Simulation summary

Q: What does HSE06 ΔSCF on r2SCAN geometries give for an In atom (with a share of the trapped electrons; neighbours O at 2.11 and 2.26 Å; nearest metal Ga at 2.91 Å; 2.31 Å from the defect) at an O vacancy holding one H (charge -1; as H on metal; the missing O was bonded to 1 In, 1 Ga and 2 Zn; nearest metals Zn at 1.9 Å, Ga at 1.9 Å, In at 2.3 Å, Zn at 2.4 Å and Ga at 3.5 Å) in low-density a-InGaZnO4 model with ρ = 5.53 g·cm⁻³ (remark: not checked against measurements; a learned potential made the glass; it may ionize in a larger cell; metals trap two of the electrons, and in HSE06 such forms are almost never as stable as charge +1; without the cell's charged background, about 0.2 eV higher per unit of positive charge)?
A: The ΔEB(In 3d) with respect to the pristine-film In average is -0.55 eV.

Q: What does r2SCAN ΔSCF give for an In atom (neighbours O at 2.12, 2.18, 2.21 and 2.31 Å; H at 1.74 Å; nearest metal Ga at 3.02 Å; 1.74 Å from the defect) at an O vacancy holding one H (charge -1; as H on metal; the missing O was bonded to 2 In and 1 Ga; nearest metals Ga at 1.5 Å, In at 1.7 Å, In at 2.3 Å, Ga at 3.8 Å and In at 3.9 Å) in amorphous 2:1:1 indium-gallium-zinc oxide (remark: not checked against measurements; a learned potential made the glass; metals trap two of the electrons, and in HSE06 such forms are almost never as stable as charge +1; without the cell's charged background, about 0.2 eV higher per unit of positive charge)?
A: The ΔEB(In 3d) with respect to the pristine-film In average is 0.06 eV.

Task: estimate the LAK ΔSCF on r2SCAN geometries result for an In atom (neighbours O at 2.03, 2.09, 2.10, 2.13 and 2.32 Å; nearest metal In at 3.10 Å; 2.57 Å from the defect) at interstitial H (charge +1; as a hydroxyl; nearest metals In at 2.6 Å, In at 2.7 Å, In at 2.9 Å, In at 3.0 Å and In at 3.2 Å) in amorphous oxide of In and Zn in the atomic ratio 5:1 (remark: not checked against measurements; a learned potential made the glass; without the cell's charged background, about 0.2 eV higher per unit of positive charge).
Answer: ΔEB(In 3d) with respect to the pristine-film In average 0.19 eV

Q: What does LAK ΔSCF on r2SCAN geometries give for a metal with a share of the trapped electrons at an O vacancy (charge 0) in amorphous 3:2:1 indium-gallium-zinc oxide (remark: not checked against measurements; a learned potential made the glass; some sites may ionize in a larger cell; some sites aren't minima in HSE06)?
A: The In 3d binding energy minus its mean value in the defect-free film (averaged over 9 In sites) is -0.43 eV, the minimum In 3d core-level shift (CLS) across 9 In sites, referenced to the mean In binding energy in the defect-free film is -1.03 eV, the In 3d core-level binding energy shift relative to the In average in the defect-free film (maximum over 9 sites where the atom is In) is 0.28 eV and the 1-standard-deviation spread of the In 3d XPS chemical shift over the 9 sites at which that atom is indium is 0.36 eV.

Task: estimate the HSE06 ΔSCF on r2SCAN geometries result for vanadium (V, which isn't a vacancy) on In's site in bixbyite In2O3 [Ia-3] (charge +2, on the In site with 6 O at 2.13 to 2.23 Å, atom: In with 6 O at 2.10 to 2.33 Å, 3.8 Å from the defect) (remark: such values missed their lab check, which had only other elements).
Answer: In 3d XPS chemical shift vs. the equivalent site in the defect-free crystal 0.78 eV and In 3d XPS chemical shift vs. the mean of all indium sites in the defect-free crystal 0.80 eV

Task: estimate the r2SCAN ΔSCF result for an In atom (neighbours O at 2.11, 2.13, 2.20, 2.33 and 2.34 Å; H at 1.81 Å; nearest metal Ga at 2.97 Å; 1.81 Å from the defect) at an O vacancy holding two H (charge 0; as two H on metals; the missing O was bonded to 3 In and 1 Zn; nearest metals Zn at 2.1 Å, In at 2.2 Å, In at 2.3 Å, In at 2.5 Å and Zn at 3.1 Å) in amorphous In-Ga-Zn oxide (In:Ga:Zn = 4:2:3) (remark: not checked against measurements; a learned potential made the glass).
Answer: ΔEB(In 3d) with respect to the pristine-film In average -0.09 eV

Task: estimate the HSE06 ΔSCF result for an In atom (bonded to 5 O at 2.09 to 2.18 Å; 1.5 Å into the amorphous In3GaZn2O8 from the interface) in a stack of amorphous HfO2 on amorphous In3GaZn2O8 (remark: atoms' shifts narrowly missed their lab check; one small model of the interface).
Answer: ΔEB(In 3d) referenced to the average line position inside the a-In3GaZn2O8 layer 0.02 eV

Task: estimate the r2SCAN ΔSCF result for an In atom (neighbours O at 1.99, 2.15, 2.16, 2.17 and 2.24 Å; nearest metal Ga at 2.98 Å) in amorphous In-Ga-Zn oxide (In:Ga:Zn = 3:1:2) (defect-free, quenched sample 1) (remark: not checked against measurements; a learned potential made the glass).
Answer: ΔEB(In 3d) with respect to the pristine-film In average 0.24 eV

Task: estimate the r2SCAN ΔSCF result for an In atom (neighbours O at 2.15, 2.18, 2.20, 2.20, 2.28 and 2.32 Å; nearest metal In at 3.18 Å; 3.63 Å from the defect) at interstitial H (charge +1; as a hydroxyl; nearest metals In at 2.5 Å, In at 2.6 Å, In at 2.6 Å, In at 2.9 Å and In at 3.1 Å) in amorphous 10:1:1 indium-gallium-zinc oxide (remark: not checked against measurements; a learned potential made the glass; without the cell's charged background, about 0.2 eV higher per unit of positive charge).
Answer: ΔEB(In 3d) with respect to the pristine-film In average -0.09 eV

Task: estimate the HSE06 ΔSCF on r2SCAN geometries result for an In atom (with a share of the trapped electrons; neighbours O at 2.14, 2.17, 2.20 and 2.34 Å; nearest metal Ga at 2.73 Å; 1.45 Å from the defect) at an O vacancy (charge 0; the missing O was bonded to 2 In, 1 Ga and 1 Zn; nearest metals In at 1.4 Å, Ga at 1.7 Å, Zn at 2.5 Å, In at 2.5 Å and In at 3.7 Å) in amorphous 3:1:1 indium-gallium-zinc oxide (remark: not checked against measurements; a learned potential made the glass).
Answer: ΔEB(In 3d) with respect to the pristine-film In average -0.24 eV

Q: What does LAK ΔSCF on r2SCAN geometries give for an In atom (with a share of the trapped electrons; neighbours O at 2.11, 2.14, 2.22 and 2.28 Å; nearest metal In at 3.09 Å; 3.44 Å from the defect) at interstitial H (charge -1; as a hydroxyl; nearest metals In at 2.5 Å, In at 2.6 Å, Zn at 2.6 Å, Zn at 2.7 Å and In at 2.9 Å) in amorphous 5:1:6 indium-gallium-zinc oxide (remark: not checked against measurements; a learned potential made the glass; it may ionize in a larger cell; metals trap two of the electrons, and in HSE06 such forms are almost never as stable as charge +1; includes a lasting rearrangement of the glass; without the cell's charged background, about 0.2 eV higher per unit of positive charge)?
A: The ΔEB(In 3d) with respect to the pristine-film In average is -0.22 eV.

Q: What does LAK ΔSCF on r2SCAN geometries give for an In atom (with a share of the trapped electrons; neighbours O at 2.08, 2.09, 2.34 and 2.46 Å; nearest metal Ga at 2.62 Å; 2.65 Å from the defect) at interstitial H (charge -1; as a hydroxyl; nearest metals Zn at 2.4 Å, Zn at 2.5 Å, In at 2.6 Å, In at 2.6 Å and In at 2.7 Å) in amorphous 2:1:3 indium-gallium-zinc oxide (remark: not checked against measurements; a learned potential made the glass; metals trap two of the electrons, and in HSE06 such forms are almost never as stable as charge +1; includes a lasting rearrangement of the glass; without the cell's charged background, about 0.2 eV higher per unit of positive charge)?
A: The ΔEB(In 3d) with respect to the pristine-film In average is -0.02 eV.

Task: estimate the r2SCAN ΔSCF result for the metal atom (of those within 4 Å) whose 1s level changes most at an O vacancy (charge +2) in amorphous oxide of In and Zn in the atomic ratio 1:2 (remark: not checked against measurements; a learned potential made the glass; without the cell's charged background, about 0.2 eV higher per unit of positive charge; some sites aren't minima in HSE06; some sites include a lasting rearrangement of the glass).
Answer: In 3d binding energy minus its mean value in the defect-free film (averaged over 4 In sites) 0.37 eV, minimum In 3d core-level shift (CLS) across 4 In sites, referenced to the mean In binding energy in the defect-free film 0.20 eV and In 3d core-level binding energy shift relative to the In average in the defect-free film (maximum over 4 sites where the atom is In) 0.55 eV

Task: estimate the r2SCAN ΔSCF result for an In atom (neighbours O at 2.10, 2.12, 2.12 and 2.18 Å; H at 1.75 Å; nearest metal In at 3.22 Å; 1.75 Å from the defect) at interstitial H (charge -1; as H on metal; nearest metals In at 1.8 Å, In at 1.9 Å, Zn at 2.9 Å, In at 3.0 Å and Zn at 3.4 Å) in amorphous oxide of In and Zn in the atomic ratio 2:1 (remark: not checked against measurements; a learned potential made the glass; usually not the lowest form at this charge; without the cell's charged background, about 0.2 eV higher per unit of positive charge).
Answer: ΔEB(In 3d) with respect to the pristine-film In average -0.17 eV

Task: estimate the HSE06 ΔSCF on r2SCAN geometries result for an In atom (neighbours O at 2.06, 2.12, 2.13, 2.13 and 2.27 Å; nearest metal Zn at 2.90 Å) in amorphous 1:1:2 indium-gallium-zinc oxide (defect-free, quenched sample 2) (remark: not checked against measurements; a learned potential made the glass).
Answer: ΔEB(In 3d) with respect to the pristine-film In average -0.22 eV

Task: estimate the r2SCAN ΔSCF result for a metal with a share of the trapped electrons at an O vacancy holding one H (charge -1; with two electrons trapped on metals) in amorphous 1:4:1 indium-gallium-zinc oxide (remark: not checked against measurements; a learned potential made the glass; without the cell's charged background, about 0.2 eV higher per unit of positive charge; some sites include a lasting rearrangement of the glass; most sites are probably less stable than at charge +1).
Answer: In 3d binding energy minus its mean value in the defect-free film (averaged over 4 In sites) -0.39 eV, minimum In 3d core-level shift (CLS) across 4 In sites, referenced to the mean In binding energy in the defect-free film -0.81 eV and In 3d core-level binding energy shift relative to the In average in the defect-free film (maximum over 4 sites where the atom is In) 0.08 eV

Q: What does r2SCAN ΔSCF give for an In atom (with a share of the trapped electrons; neighbours O at 2.06, 2.13 and 2.20 Å; nearest metal Zn at 2.56 Å; 2.83 Å from the defect) at interstitial H (charge -1; as a hydroxyl; nearest metals Zn at 2.7 Å, In at 2.8 Å, In at 2.8 Å, In at 2.8 Å and Zn at 2.9 Å) in amorphous 5:1:3 indium-gallium-zinc oxide (remark: not checked against measurements; a learned potential made the glass; it may ionize in a larger cell; metals trap two of the electrons, and in HSE06 such forms are almost never as stable as charge +1; includes a lasting rearrangement of the glass; without the cell's charged background, about 0.2 eV higher per unit of positive charge)?
A: The ΔEB(In 3d) with respect to the pristine-film In average is -0.37 eV.

Task: estimate the HSE06 ΔSCF on r2SCAN geometries result for an In atom (neighbours O at 2.16, 2.18, 2.21, 2.26, 2.35 and 2.39 Å; nearest metal Ga at 3.12 Å; 2.72 Å from the defect) at interstitial H (charge +1; as a hydroxyl; nearest metals Zn at 2.5 Å, Zn at 2.5 Å, In at 2.6 Å, Zn at 2.7 Å and In at 2.7 Å) in amorphous 1:1:4 indium-gallium-zinc oxide (remark: not checked against measurements; a learned potential made the glass; includes a lasting rearrangement of the glass; without the cell's charged background, about 0.2 eV higher per unit of positive charge).
Answer: ΔEB(In 3d) with respect to the pristine-film In average 0.71 eV

Task: estimate the r2SCAN ΔSCF result for an In atom (with a share of the trapped electrons; neighbours O at 2.07, 2.22, 2.23 and 2.27 Å; nearest metal Zn at 2.80 Å; 3.29 Å from the defect) at interstitial H (charge -1; as a hydroxyl; nearest metals In at 2.6 Å, In at 2.7 Å, In at 2.7 Å, Zn at 2.9 Å and Zn at 3.1 Å) in amorphous In-Zn oxide (In:Zn = 1:1) (remark: not checked against measurements; a learned potential made the glass; metals trap two of the electrons, and in HSE06 such forms are almost never as stable as charge +1; includes a lasting rearrangement of the glass; without the cell's charged background, about 0.2 eV higher per unit of positive charge).
Answer: ΔEB(In 3d) with respect to the pristine-film In average -0.07 eV

Q: What does r2SCAN ΔSCF give for an In atom (neighbours O at 2.17, 2.19, 2.22, 2.24, 2.24 and 2.25 Å; nearest metal Ga at 2.93 Å; 2.3 Å from the defect) at interstitial H (charge +1; as a hydroxyl; nearest metals In at 2.3 Å, Ga at 2.6 Å, In at 2.6 Å, In at 2.7 Å and Ga at 2.9 Å) in amorphous In-Ga-Zn oxide (In:Ga:Zn = 2:2:1) (remark: not checked against measurements; a learned potential made the glass; without the cell's charged background, about 0.2 eV higher per unit of positive charge)?
A: The ΔEB(In 3d) with respect to the pristine-film In average is 0.40 eV.